1. MnCrVGe [F-43m]: DFT (LDA) DOS near EF (about ±0.2 eV) 1.088 states/eV per atom, ⟨vF⟩ 2.263 10⁵ m/s, largest on-site spin moment 0.000 μB, spin polarization P close to the Fermi level -49.73 %
2. FeCoYGe2 [I-4m2]: DFT-PBEsol DOS near EF (about ±0.2 eV) 0.558 states/eV per atom
3. BiAu2Pt2Ba2AsSb2 [Pm]: SOGGA11 DOS near EF (about ±0.2 eV) 0.327 states/eV per atom
4. Mo5W4Nb [P4/mmm]: DFT-PBEsol (remark: doubtful) DOS near EF (about ±0.2 eV) 0.601 states/eV per atom
5. Pd6MnTa [P-6m2]: DFT-HSE06 DOS near EF (about ±0.2 eV) 0.237 states/eV per atom, spin polarization P close to the Fermi level -3.20 %, largest on-site spin moment 4.492 μB
6. vanadium dioxide(R), ε = +3% along [110], all other strain components zero: DFT-PBEsol DOS near EF (about ±0.2 eV) 0.532 states/eV per atom, spin polarization P close to the Fermi level 84.08 %, largest on-site spin moment 1.057 μB, energy relative to the unstrained structure 12.67 meV atom⁻¹, uniaxial stress (+ tensile, − compressive) 13.82 GPa
7. SnU [R-3m]: SOGGA DOS near EF (about ±0.2 eV) 2.171 states/eV per atom, ⟨vF⟩ 2.512 10⁵ m/s, spin polarization P close to the Fermi level 51.07 %, largest on-site spin moment 1.740 μB
8. AlCuPt2 [P2/m], -1% [001] uniaxial strain: AM05 DOS near EF (about ±0.2 eV) 0.497 states/eV per atom, ⟨vF⟩ 4.951 10⁵ m/s
9. Co4WNb [F-43m]: revTPSS DOS near EF (about ±0.2 eV) 1.434 states/eV per atom, spin polarization P close to the Fermi level -21.26 %, largest on-site spin moment 1.196 μB
10. Ga4AuAgPt2 [Pm], +1% equibiaxial strain in (010): HISS+SOC DOS near EF (about ±0.2 eV) 0.194 states/eV per atom
11. Cu5HF4 [R-3m]: BEEF-vdW DOS near EF (about ±0.2 eV) 0.379 states/eV per atom
12. 6R-tantalum diselenide, 4.5 GPa: r2SCAN+D3(BJ) DOS near EF (about ±0.2 eV) 0.537 states/eV per atom
13. Co4MoNb5 [P4/mmm]: r2SCAN+rVV10 DOS near EF (about ±0.2 eV) 1.062 states/eV per atom
14. Pt4Ru5 [I4/mmm], +2% [110] uniaxial strain: DFT-r2SCAN DOS near EF (about ±0.2 eV) 0.856 states/eV per atom, energy relative to the unstrained structure 6.323 meV atom⁻¹, uniaxial stress (+ tensile, − compressive) 7.087 GPa
15. CV2 [P-3m1], +1% equibiaxial strain in (11-20): DFT-HSE06 (remark: doubtful: the average over energy may be far from the value at the Fermi level itself, and can even change the other way) DOS near EF (about ±0.2 eV) 0.311 states/eV per atom
16. Pd2Co3 [P4/mmm]: vdW-DF-cx DOS near EF (about ±0.2 eV) 1.250 states/eV per atom, spin polarization P close to the Fermi level -74.84 %, largest on-site spin moment 1.885 μB